First-principles data

Calculations on AgCaO$_2$ (space group Cmme) with r2SCAN yield an absorptive part of the interband relative permittivity at 3 eV of 1.7 and an absorptive part of the interband relative permittivity at 5 eV of 1.9.